| Crystal | Case | Theory | Remark | Result |
|---|---|---|---|---|
| Hf0.5Zr0.5O2 in the monoclinic P21/c phase | epitaxially strained to the (001) plane of the polar phase at 0% biaxial strain, in its own lowest-energy orientation, single Hf16Zr16O64 SQS | r2SCAN+rVV10 | - | lattice parameter β of the monoclinic cell 98.6 degrees; volume per cation site 34.40 Å^3; in-plane film stress, averaged over the two in-plane directions (tensile > 0) -0.7 GPa |
| Si-doped monoclinic ZrO2 (P21/c, 12.5% of cation sites) with the dopants successively filling adjacent cation planes perpendicular to the a axis of the polar phase | supercell of Zr28Si4O64, σij = 0 for all components | r2SCAN+rVV10 | - | lattice parameter β of the monoclinic cell 99.4 degrees; volume per cation site 34.37 Å^3 |
| monoclinic (P21/c) ZrO2 with Ga on 6.25% of the cation sites and Ta on 6.25% of the cation sites | stress-free, one quasi-random Zr28Ga2Ta2O64 cell | r2SCAN+rVV10 | - | lattice parameter β of the monoclinic cell 98.9 degrees; volume per cation site 34.68 Å^3 |
| m-Hf0.5Zr0.5O2 (space group P21/c) with uncompensated oxygen vacancies at 3.12% of oxygen sites | zero stress, one Hf16Zr16O62 special quasirandom structure (SQS) | r2SCAN+rVV10 | - | lattice parameter β of the monoclinic cell 99.0 degrees; volume per cation site 34.47 Å^3 |
| HfO2 with the monoclinic P21/c structure and dual cation substitution by Gd (3.12%) and Ta (3.12%) | zero stress, one Hf30GdTaO64 special quasirandom structure (SQS) | r2SCAN+rVV10 | - | lattice parameter β of the monoclinic cell 99.2 degrees; volume per cation site 34.36 Å^3 |
| cerium-doped ZrO2, monoclinic P21/c polymorph, 9.38% cation-site doping | zero stress, one Zr29Ce3O64 special quasirandom structure (SQS) | r2SCAN+rVV10 | - | lattice parameter β of the monoclinic cell 98.9 degrees; volume per cation site 35.78 Å^3 |
| monoclinic (P21/c) HfO2 with Al on 3.12% of the cation sites and Nb on 3.12% of the cation sites | stress-free, one quasi-random Hf30AlNbO64 cell | r2SCAN+rVV10 | - | lattice parameter β of the monoclinic cell 99.1 degrees; volume per cation site 34.02 Å^3 |
| Dy-doped m-HfO2 (P21/c), 18.8 cat% Dy, with 4.69% compensating O vacancies | zero stress, one Hf26Dy6O61 special quasirandom structure (SQS) | r2SCAN+rVV10 | - | lattice parameter β of the monoclinic cell 98.6 degrees; volume per cation site 35.35 Å^3 |
| P21/c monoclinic ZrO2 with 12.5% Y and 6.25% Si cation-site substitution and 3.12% compensating O-site vacancies | zero stress, one Zr26Y4Si2O62 special quasirandom structure (SQS) | r2SCAN+rVV10 | the monoclinic phase is strongly distorted | lattice parameter β of the monoclinic cell 98.8 degrees; volume per cation site 35.63 Å^3 |
| HfO2 in the monoclinic P21/c phase, Nb substituting on 6.25% of cation sites and N on 3.12% of anion sites | zero stress, one Hf30Nb2O62N2 special quasirandom structure (SQS) | r2SCAN+rVV10 | - | lattice parameter β of the monoclinic cell 99.4 degrees; volume per cation site 34.17 Å^3 |
| ZrO2 with the monoclinic P21/c structure and dual cation substitution by Gd (12.5%) and Ta (12.5%) | zero stress, one Zr24Gd4Ta4O64 special quasirandom structure (SQS) | r2SCAN+rVV10 | - | lattice parameter β of the monoclinic cell 98.7 degrees; volume per cation site 35.30 Å^3 |
| monoclinic (P21/c) HfO2 with La on 3.12% of the cation sites, Sc on 3.12% of the cation sites and compensating vacancies on 1.56% of the O sites | stress-free, one quasi-random Hf30LaScO63 cell | r2SCAN+rVV10 | - | lattice parameter β of the monoclinic cell 99.1 degrees; volume per cation site 34.50 Å^3 |
| P21/c monoclinic Hf0.5Zr0.5O2 with 6.25% Y and 6.25% Ga cation-site substitution and 3.12% compensating O-site vacancies | zero stress, one Hf14Zr14Y2Ga2O62 special quasirandom structure (SQS) | r2SCAN+rVV10 | - | lattice parameter β of the monoclinic cell 98.9 degrees; volume per cation site 34.76 Å^3 |
| monoclinic (P21/c) ZrO2 with Lu on 6.25% of the cation sites and Ta on 6.25% of the cation sites | stress-free, one quasi-random Zr28Lu2Ta2O64 cell | r2SCAN+rVV10 | - | lattice parameter β of the monoclinic cell 99.1 degrees; volume per cation site 34.97 Å^3 |
| m-Hf0.5Zr0.5O2 (space group P21/c) with uncompensated oxygen vacancies at 6.25% of oxygen sites | zero stress, one Hf16Zr16O60 special quasirandom structure (SQS) | r2SCAN+rVV10 | - | lattice parameter β of the monoclinic cell 98.8 degrees; volume per cation site 34.25 Å^3 |
| Ca-doped m-Hf0.5Zr0.5O2 (P21/c), 3.12 cat% Ca, with 1.56% compensating O vacancies | epitaxially strained to the (001) plane of the polar phase at -3% biaxial strain, in its own lowest-energy orientation, single Zr16Hf15CaO63 SQS | r2SCAN+rVV10 | - | lattice parameter β of the monoclinic cell 97.6 degrees; volume per cation site 33.41 Å^3; in-plane film stress, averaged over the two in-plane directions (tensile > 0) -14.3 GPa |
| cerium-doped Hf0.25Zr0.75O2, monoclinic P21/c polymorph, 6.25% cation-site doping | zero stress, one Zr23Hf7Ce2O64 special quasirandom structure (SQS) | r2SCAN+rVV10 | - | lattice parameter β of the monoclinic cell 99.0 degrees; volume per cation site 35.35 Å^3 |
| monoclinic (P21/c) ZrO2 | clamped to the polar phase's (101) plane at -1% biaxial strain, in its own lowest orientation | r2SCAN+rVV10 | the monoclinic phase is strongly distorted | lattice parameter β of the monoclinic cell 94.5 degrees; volume per cation site 35.53 Å^3; in-plane film stress, averaged over the two in-plane directions (tensile > 0) 1.4 GPa |
| Pr-doped m-ZrO2 (P21/c), 6.25 cat% Pr, with 1.56% compensating O vacancies | zero stress, one Zr30Pr2O63 special quasirandom structure (SQS) | r2SCAN+rVV10 | - | lattice parameter β of the monoclinic cell 98.7 degrees; volume per cation site 35.51 Å^3 |
| monoclinic (P21/c) ZrO2 with Ge on 12.5% of the cation sites, with the dopants clustered on neighbouring sites | stress-free, Zr28Ge4O64 cell | r2SCAN+rVV10 | the monoclinic phase is strongly distorted | lattice parameter β of the monoclinic cell 97.9 degrees; volume per cation site 34.43 Å^3 |
| ZrO2 with the monoclinic P21/c structure and dual cation substitution by La (3.12%) and Ta (3.12%) | zero stress, one Zr30LaTaO64 special quasirandom structure (SQS) | r2SCAN+rVV10 | - | lattice parameter β of the monoclinic cell 98.9 degrees; volume per cation site 35.22 Å^3 |
| germanium-doped ZrO2, monoclinic P21/c polymorph, 6.25% cation-site doping | epitaxially strained to the (001) plane of the polar phase at -3% biaxial strain, in its own lowest-energy orientation, single Zr30Ge2O64 SQS | r2SCAN+rVV10 | - | lattice parameter β of the monoclinic cell 97.2 degrees; volume per cation site 33.78 Å^3; in-plane film stress, averaged over the two in-plane directions (tensile > 0) -10.5 GPa |
| carbon-doped Hf0.5Zr0.5O2, monoclinic P21/c polymorph, 3.12% cation-site doping | zero stress, one Zr16Hf15CO64 special quasirandom structure (SQS) | r2SCAN+rVV10 | - | lattice parameter β of the monoclinic cell 99.3 degrees; volume per cation site 34.78 Å^3 |
| HfO2 with the monoclinic P21/c structure and dual cation substitution by Mg (6.25%) and Ta (12.5%) | zero stress, one Hf26Ta4Mg2O64 special quasirandom structure (SQS) | r2SCAN+rVV10 | - | lattice parameter β of the monoclinic cell 99.2 degrees; volume per cation site 33.78 Å^3 |
| monoclinic (P21/c) HfO2 with Gd on 12.5% of the cation sites, Si on 6.25% of the cation sites and compensating vacancies on 3.12% of the O sites | stress-free, one quasi-random Hf26Gd4Si2O62 cell | r2SCAN+rVV10 | - | lattice parameter β of the monoclinic cell 100.1 degrees; volume per cation site 35.35 Å^3 |
| La-doped m-Hf0.5Zr0.5O2 (P21/c), 18.8 cat% La, with 4.69% compensating O vacancies | zero stress, one Hf13Zr13La6O61 special quasirandom structure (SQS) | r2SCAN+rVV10 | - | lattice parameter β of the monoclinic cell 97.5 degrees; volume per cation site 36.68 Å^3 |
| monoclinic (P21/c) HfO2 with Sn on 3.12% of the cation sites and uncompensated vacancies on 3.12% of the O sites | stress-free, one quasi-random Hf31SnO62 cell | r2SCAN+rVV10 | - | lattice parameter β of the monoclinic cell 99.2 degrees; volume per cation site 34.27 Å^3 |
| titanium-doped ZrO2, monoclinic P21/c polymorph, 6.25% cation-site doping | epitaxially strained to the (001) plane of the polar phase at -3% biaxial strain, in its own lowest-energy orientation, single Zr30Ti2O64 SQS | r2SCAN+rVV10 | - | lattice parameter β of the monoclinic cell 97.4 degrees; volume per cation site 33.34 Å^3; in-plane film stress, averaged over the two in-plane directions (tensile > 0) -13.5 GPa |
| Yb-doped m-Hf0.5Zr0.5O2 (P21/c), 12.5 cat% Yb, with 3.12% compensating O vacancies | zero stress, one Hf14Zr14Yb4O62 special quasirandom structure (SQS) | r2SCAN+rVV10 | - | lattice parameter β of the monoclinic cell 99.3 degrees; volume per cation site 35.29 Å^3 |
| Sn-doped monoclinic ZrO2 (P21/c) with 3.12% of cation sites doped and uncompensated O vacancies on 1.56% of O sites | zero stress, one Zr31SnO63 special quasirandom structure (SQS) | r2SCAN+rVV10 | - | lattice parameter β of the monoclinic cell 98.8 degrees; volume per cation site 34.95 Å^3 |
| monoclinic (P21/c) HfO2 with La on 18.8% of the cation sites and compensating vacancies on 4.69% of the O sites | stress-free, one quasi-random Hf26La6O61 cell | r2SCAN+rVV10 | - | lattice parameter β of the monoclinic cell 97.4 degrees; volume per cation site 36.27 Å^3 |
| ZrO2:Sr (monoclinic P21/c, 6.25 cat.% Sr, compensating V_O at 3.12% of O sites, dopants sequentially filling adjacent cation planes ⊥ polar-phase c axis) | supercell of Zr30Sr2O62, σij = 0 for all components | r2SCAN+rVV10 | - | lattice parameter β of the monoclinic cell 99.9 degrees; volume per cation site 35.45 Å^3 |